First-principles data

tetragonal Mn3Rh5B2 (P4/mbm, no. 127) / r2SCAN / states at the Fermi level per eV per atom of its element (Mn 3d) 0.26 / states at the Fermi level per eV per atom of its element (Rh 4d) 0.48 / states at the Fermi level per eV per atom of its element (B 2p) 0.14
rhombohedral SrMgIrZn (R3m, no. 160) / r2SCAN / states at the Fermi level per eV per atom of its element (Sr 4d) 0.51 / states at the Fermi level per eV per atom of its element (Ir 5d) 0.52 / states at the Fermi level per eV per atom of its element (Zn 3d) 0.015
orthorhombic Ti2AlSn3 (Amm2, no. 38) / r2SCAN / states at the Fermi level per eV per atom of its element (Ti 3d) 0.86 / states at the Fermi level per eV per atom of its element (Al 3p) 0.14 / states at the Fermi level per eV per atom of its element (Sn 5s) 0.014 / states at the Fermi level per eV per atom of its element (Sn 5p) 0.092
monoclinic Mg5Ga5Al2 (C2/m, no. 12) / r2SCAN / states at the Fermi level per eV per atom of its element (Ga 4s) 0.081 / states at the Fermi level per eV per atom of its element (Ga 4p) 0.42 / states at the Fermi level per eV per atom of its element (Al 3p) 0.27
Mg14CrSb (P-6m2) / r2SCAN / states at the Fermi level per eV per atom of its element (Cr 3d) 0.42 / states at the Fermi level per eV per atom of its element (Sb 5s) 0.018 / states at the Fermi level per eV per atom of its element (Sb 5p) 0.37
orthorhombic Y3Ag4Ge2Si2 (Immm, no. 71) / r2SCAN / states at the Fermi level per eV per atom of its element (Y 4d) 0.35 / states at the Fermi level per eV per atom of its element (Ag 4d) 0.054 / states at the Fermi level per eV per atom of its element (Ge 4s) 0.007 / states at the Fermi level per eV per atom of its element (Ge 4p) 0.096 / states at the Fermi level per eV per atom of its element (Si 3p) 0.26
tetragonal Ni2ZnAl (P4/mmm, no. 123) / r2SCAN / states at the Fermi level per eV per atom of its element (Ni 3d) 0.59 / states at the Fermi level per eV per atom of its element (Zn 3d) 0.011 / states at the Fermi level per eV per atom of its element (Al 3p) 0.27
Mg2PtCu (Pmmm) / r2SCAN / states at the Fermi level per eV per atom of its element (Pt 5d) 0.18 / states at the Fermi level per eV per atom of its element (Cu 3d) 0.066
monoclinic LaMn4Ge6 (Cm, no. 8) / r2SCAN / states at the Fermi level per eV per atom of its element (La 5d) 0.29 / states at the Fermi level per eV per atom of its element (La 4f) 0.068 / states at the Fermi level per eV per atom of its element (Mn 3d) 0.51 / states at the Fermi level per eV per atom of its element (Ge 4s) 0.021 / states at the Fermi level per eV per atom of its element (Ge 4p) 0.18
tetragonal Rh4IrZn5 (P4/mmm, no. 123) / r2SCAN / states at the Fermi level per eV per atom of its element (Rh 4d) 0.75 / states at the Fermi level per eV per atom of its element (Ir 5d) 1.15 / states at the Fermi level per eV per atom of its element (Zn 3d) 0.027
orthorhombic Ti12AuGa3 (Pmmm, no. 47) / r2SCAN / states at the Fermi level per eV per atom of its element (Ti 3d) 0.73 / states at the Fermi level per eV per atom of its element (Au 5d) 0.049 / states at the Fermi level per eV per atom of its element (Ga 4s) 0.016 / states at the Fermi level per eV per atom of its element (Ga 4p) 0.16
tetragonal Ba2AgZn4Si3 (P-4m2, no. 115) / r2SCAN / states at the Fermi level per eV per atom of its element (Ba 5d) 0.56 / states at the Fermi level per eV per atom of its element (Ag 4d) 0.027 / states at the Fermi level per eV per atom of its element (Zn 3d) 0.008 / states at the Fermi level per eV per atom of its element (Si 3p) 0.25
tetragonal Ta3FeRu2 (P4/mmm, no. 123) / r2SCAN / states at the Fermi level per eV per atom of its element (Ta 5d) 0.55 / states at the Fermi level per eV per atom of its element (Fe 3d) 0.39 / states at the Fermi level per eV per atom of its element (Ru 4d) 0.44
cubic NbRuRhGa (F-43m, no. 216) / r2SCAN / states at the Fermi level per eV per atom of its element (Nb 4d) 0.86 / states at the Fermi level per eV per atom of its element (Ru 4d) 0.60 / states at the Fermi level per eV per atom of its element (Rh 4d) 0.72 / states at the Fermi level per eV per atom of its element (Ga 4s) 0.017 / states at the Fermi level per eV per atom of its element (Ga 4p) 0.21
tetragonal PdCuAgAu (P4mm, no. 99) / r2SCAN / states at the Fermi level per eV per atom of its element (Pd 4d) 0.25 / states at the Fermi level per eV per atom of its element (Cu 3d) 0.14 / states at the Fermi level per eV per atom of its element (Ag 4d) 0.050 / states at the Fermi level per eV per atom of its element (Au 5d) 0.058
Sc2MgZn (P4/mmm) / r2SCAN / states at the Fermi level per eV per atom of its element (Sc 3d) 1.56 / states at the Fermi level per eV per atom of its element (Zn 3d) 0.029
monoclinic HfTi2Ni2Pd2As4 (Pm, no. 6) / r2SCAN / states at the Fermi level per eV per atom of its element (Hf 5d) 0.19 / states at the Fermi level per eV per atom of its element (Ti 3d) 0.49 / states at the Fermi level per eV per atom of its element (Ni 3d) 0.17 / states at the Fermi level per eV per atom of its element (Pd 4d) 0.073 / states at the Fermi level per eV per atom of its element (As 4s) 0.005 / states at the Fermi level per eV per atom of its element (As 4p) 0.068
orthorhombic Ir2CuB (Cmcm, no. 63) / r2SCAN / states at the Fermi level per eV per atom of its element (Ir 5d) 0.95 / states at the Fermi level per eV per atom of its element (Cu 3d) 0.31 / states at the Fermi level per eV per atom of its element (B 2p) 0.064
rhombohedral Cu2AuIn4 (R-3m, no. 166) / r2SCAN / states at the Fermi level per eV per atom of its element (Cu 3d) 0.071 / states at the Fermi level per eV per atom of its element (Au 5d) 0.069 / states at the Fermi level per eV per atom of its element (In 5s) 0.076 / states at the Fermi level per eV per atom of its element (In 5p) 0.39
monoclinic CaPd2Bi2 (P21/m, no. 11) / r2SCAN / states at the Fermi level per eV per atom of its element (Ca 3d) 0.24 / states at the Fermi level per eV per atom of its element (Pd 4d) 0.29 / states at the Fermi level per eV per atom of its element (Bi 6s) 0.044 / states at the Fermi level per eV per atom of its element (Bi 6p) 0.61
monoclinic Au3Bi2Sb2 (C2/m, no. 12) / r2SCAN+rVV10 / states at the Fermi level per eV per atom of its element (Au 5d) 0.10 / states at the Fermi level per eV per atom of its element (Bi 6s) 0.019 / states at the Fermi level per eV per atom of its element (Bi 6p) 0.54 / states at the Fermi level per eV per atom of its element (Sb 5s) 0.066 / states at the Fermi level per eV per atom of its element (Sb 5p) 0.41
orthorhombic WPd6Cu5 (Cmmm, no. 65) / r2SCAN / states at the Fermi level per eV per atom of its element (W 5d) 1.51 / states at the Fermi level per eV per atom of its element (Pd 4d) 0.28 / states at the Fermi level per eV per atom of its element (Cu 3d) 0.17
Fe2Co2Pt3 (Cmmm) / r2SCAN / states at the Fermi level per eV per atom of its element (Fe 3d) 0.54 / states at the Fermi level per eV per atom of its element (Co 3d) 0.45 / states at the Fermi level per eV per atom of its element (Pt 5d) 0.19
orthorhombic Ni2Rh3Pt3 (Pmmm, no. 47) / r2SCAN / states at the Fermi level per eV per atom of its element (Ni 3d) 1.09 / states at the Fermi level per eV per atom of its element (Rh 4d) 1.12 / states at the Fermi level per eV per atom of its element (Pt 5d) 0.72